When an isolated sheet of Mo₃ReS₈ (strained +1% along both in-plane axes) is calculated with GGA-PBE, the mean distance to the nearest neighbour is 2.406 Å, the height between the outermost atoms is 3.083 Å, the shortest distance from S to its first shell of neighbours is 2.391 Å and the longest distance from S to its first shell of neighbours is 2.436 Å.
We ran GGA-PBEsol on PdPtGeSi (Pm) (+2% biaxial strain in the (001) plane, other dimensions held) and found that its mean distance to the nearest neighbour is 2.462 Å, its shortest distance from Pt to its first shell of neighbours is 2.429 Å and its longest distance from Pt to its first shell of neighbours is 2.994 Å.
When ZnAl$_2$O$_4$ spinel (Fd$\bar{3}$m) ((001)-plane biaxial strain: -2.4%, cell clamped out of plane) is calculated with GGA-PBE, the mean distance to the nearest neighbour is 1.905 Å, the shortest distance from Zn to its first shell of neighbours is 1.938 Å and the longest distance from Zn to its first shell of neighbours is 1.938 Å.
When AlSb (F-43m) (+1.6% uniaxial strain along [110], other dimensions held) is calculated with GGA-PBE, the mean distance to the nearest neighbour is 2.701 Å, the shortest distance from Sb to its first shell of neighbours is 2.701 Å and the longest distance from Sb to its first shell of neighbours is 2.714 Å.
When a sheet of HfTiS$_2$Se$_2$ (uniaxial strain of +2.4% parallel to the shortest primitive vector, no Poisson relaxation) is calculated with GGA-PBE, the mean distance to the nearest neighbour is 2.517 Å, the height between the outermost atoms is 2.988 Å, the shortest distance from Se to its first shell of neighbours is 2.562 Å and the longest distance from Se to its first shell of neighbours is 2.702 Å.
When AlGaN2 (P4/mmm) (+1% uniaxial strain along [110], other dimensions held) is calculated with GGA-PBEsol, the mean distance to the nearest neighbour is 2.070 Å, the shortest distance from Al to its first shell of neighbours is 2.070 Å and the longest distance from Al to its first shell of neighbours is 2.091 Å.
When a sheet of TaSnSe4 is calculated with GGA-PBE, the mean distance to the nearest neighbour is 2.634 Å, the height between the outermost atoms is 3.132 Å, the lattice constant a is 3.680 Å, the lattice constant b is 6.817 Å and the mean distance from the Ta site to its 6 nearest neighbours is 2.616 Å.
When chalcopyrite LiInTe2 (I-42d) (+4.5% biaxial strain in the (001) plane, other dimensions held) is calculated with GGA-PBE, the mean distance to the nearest neighbour is 2.879 Å, the shortest distance from In to its first shell of neighbours is 2.868 Å and the longest distance from In to its first shell of neighbours is 2.868 Å.
We ran GGA-PBEsol on V$_2$O$_5$ (C2/m) (in the Nb$_2$O$_5$ lattice) and found that its mean distance to the nearest neighbour is 1.757 Å and its mean distance from the V site to its 6 nearest neighbours is 2.006 Å.
We ran r²SCAN on CoPt$_2$NiSi$_4$ (Pm) (in the CoPt$_2$PdSi$_4$ lattice) and found that its mean distance to the nearest neighbour is 2.347 Å and its mean distance from the Ni site to its 10 nearest neighbours is 2.585 Å.
We ran GGA-PBEsol on a sheet of ZrSnSe$_4$ (isotropic in-plane strain of -1.6%) and found that its mean distance to the nearest neighbour is 2.675 Å, its height between the outermost atoms is 3.252 Å, its shortest distance from Se to its first shell of neighbours is 2.665 Å and its longest distance from Se to its first shell of neighbours is 2.763 Å.
When high quartz (SiO$_2$) ((0001)-plane biaxial strain: -3%, cell clamped out of plane) is calculated with GGA-PBEsol, the mean distance to the nearest neighbour is 1.597 Å, the shortest distance from O to its first shell of neighbours is 1.597 Å and the longest distance from O to its first shell of neighbours is 1.597 Å.
We ran PBE+D3(BJ) on Mo$_3$VS$_8$ (P$\bar{6}$m2) ((0001)-plane biaxial strain: -4.5%, cell clamped out of plane) and found that its mean distance to the nearest neighbour is 2.353 Å, its shortest distance from V to its first shell of neighbours is 2.303 Å and its longest distance from V to its first shell of neighbours is 2.303 Å.
We ran r²SCAN on CsRbSn2Br6 (P4/mmm) (+3% biaxial strain in the (100) plane, other dimensions held) and found that its mean distance to the nearest neighbour is 3.178 Å, its shortest distance from Br to its first shell of neighbours is 2.915 Å and its longest distance from Br to its first shell of neighbours is 3.076 Å.
We ran GGA-PBEsol on Ti2TaVS8 (Cmm2) (+1.5% biaxial strain in the (100) plane, other dimensions held) and found that its mean distance to the nearest neighbour is 2.347 Å, its shortest distance from V to its first shell of neighbours is 2.294 Å and its longest distance from V to its first shell of neighbours is 2.479 Å.
When LuVO$_3$ (Pm$\bar{3}$m) (in the PrVO$_3$ lattice) is calculated with GGA-PBEsol, the mean distance to the nearest neighbour is 2.058 Å and the mean distance from the Lu site to its 12 nearest neighbours is 2.688 Å.
When TaWN$_2$ (P$\bar{6}$m2) ((10$\bar{1}$0)-plane biaxial strain: -2.25%, cell clamped out of plane) is calculated with GGA-PBEsol, the mean distance to the nearest neighbour is 2.155 Å, the shortest distance from N to its first shell of neighbours is 2.148 Å and the longest distance from N to its first shell of neighbours is 2.181 Å.
When AlInN2 (P3m1) (on the lattice of AlGaN2) is calculated with GGA-PBEsol, the mean distance to the nearest neighbour is 1.851 Å and the mean distance from the In site to its 4 nearest neighbours is 2.008 Å.
We ran GGA-PBE on B2 MgAu (Pm$\bar{3}$m) ((111)-plane biaxial strain: +3%, cell clamped out of plane) and found that its mean distance to the nearest neighbour is 2.861 Å, its shortest distance from Au to its first shell of neighbours is 2.861 Å and its longest distance from Au to its first shell of neighbours is 2.937 Å.
We ran GGA-PBE on Mg$_2$CdZnO$_4$ (P4/mmm) ((100)-plane biaxial strain: -1.5%, cell clamped out of plane) and found that its mean distance to the nearest neighbour is 2.194 Å, its shortest distance from O to its first shell of neighbours is 2.194 Å and its longest distance from O to its first shell of neighbours is 2.228 Å.
We ran GGA-PBE on Zr3SiO8 (P2/m) (on the lattice of Sn3SiO8) and found that its mean distance to the nearest neighbour is 1.951 Å and its mean distance from the Zr site to its 6 nearest neighbours is 2.079 Å.
We ran GGA-PBEsol on Ga$_3$PAs$_2$ (P3m1) (shear strain of +3.38% between the [1$\bar{1}$00] and [0001] directions) and found that its mean distance to the nearest neighbour is 2.393 Å, its shortest distance from Ga to its first shell of neighbours is 2.355 Å and its longest distance from Ga to its first shell of neighbours is 2.450 Å.
We ran rev-vdW-DF2 on GaBNP (P3m1) (in the AlBNP lattice) and found that its mean distance to the nearest neighbour is 1.936 Å and its mean distance from the Ga site to its first shell of neighbours is 2.242 Å.
We ran rev-vdW-DF2 on KGaCl$_2$Br$_2$ (C2/m) (in the TlGaCl$_2$Br$_2$ lattice) and found that its mean distance to the nearest neighbour is 2.600 Å and its mean distance from the K site to its 10 nearest neighbours is 3.467 Å.